r2SCAN on HSE06 geometries predicts that Al on La's site next to interstitial H in hexagonal La2O3 (P-3m1) (charge 0, spin 1/2, about C1 symmetry, nucleus: La with 7 O at 2.33 to 2.75 Å, 3.86 Å from the atom with the most spin) (remark: this charge is never the stable one; the cell is far too small for this state; the isotropic part lacks core polarization) has an isotropic ¹³⁹La hyperfine coupling a of 21.5 MHz and an axial ¹³⁹La hyperfine coupling b (A∥ = a + 2b) of -0.38 MHz.